compound & symmetry & case & method & remark & result \\
\hline
aqueous cleavage of the Si-H bond of Si(OSiH3)2(SiH3)-H (a cluster model of silicon's native oxide) by F⁻ & - & associative pathway, 3 additional explicit waters, etchant concentration 1 mol/L & ωB97M-V/C-PCM//B3LYP-D4 & this method missed its lab check & effective activation Gibbs energy at 25 °C (maximum rise above the lowest preceding minimum, reactants included) 73.3 kJ/mol; log₁₀(k_TST/s⁻¹) per bond (25 °C, [etchant] = 1 M) -0.1 \\
bixbyite indium sesquioxide & - & Mg(In)–v(In) center, charge 0, spin 1, on the In site with 6 O at a mean 2.18 Å and the In site with 6 O at a mean 2.19 Å, about C1 symmetry, nucleus: In with 5 O at 2.09 to 2.16 Å, 2.97 Å from the atom with the most spin & PBEsol on HSE06 geometries & the isotropic part lacks core polarization & indium-115 isotropic HFC constant -6.41 MHz; ¹¹⁵In dipolar hyperfine coupling T (A∥ = A_iso + 2T) 0.95 MHz \\
amorphous mixed oxide of indium, gallium and zinc in the atomic proportions 4:2:3 & - & O atom (bonded to 1 In and 2 Ga at 1.88 to 2.18 Å), defect-free, melt-quenched sample 2 & LAK on r2SCAN geometries & such values missed their lab check; a learned potential made the glass & C_Q(¹⁷O) 5.16 MHz \\
HfZrO4 & Pc & C on O's site next to Mg on Hf's site, polar orthorhombic phase, Hf and Zr in alternate (001) planes, charge +2, at a 3-fold site of O, C1 symmetry, local vibrational mode: the 3rd highest of 3 & RPBE at r2SCAN's lattice & its lab check passed, but had no case like this; may lie within the host's longitudinal optical band & harmonic frequency ω 788 cm-1 \\
In–Ba pair (neutral atoms, isolated) & - & lowest electronic state found, head-on collision, vs. center-of-mass energy & scalar-relativistic Hartree-Fock & not checked against measurements & minimum interatomic separation R_min in a collision at 1000 eV 0.743 Å; minimum interatomic separation R_min in a collision at 3000 eV 0.533 Å \\
the gas-phase dissociation SrH → Sr + H & - & - & ωB97M-V//ωB97X-D3(BJ) & not checked against measurements & BDE(0 K) 1.64 eV \\
2H polytype of MoTe2 (P63/mmc) with niobium replacing 12.5% of the molybdenum (1.6×10²¹ dopant atoms per cm³) & - & bulk layered material, ordered neutral dopants, lattice constants fixed at pristine r2SCAN+rVV10 values, SOC neglected & HSE06 on r2SCAN+rVV10 geometries & not checked against measurements; the band is ill-defined at some k-points; the mass is rough, as the band is strongly mixed & Fermi velocity relative to that of the undoped band, corrected for supercell zone folding 1.02 \\
3R-molybdenum(IV) sulfide & R3m & point defect Al(Mo) & DFT-HSE06 & a charge may not be stable; not checked against measurements & lowest stable charge state -3 e \\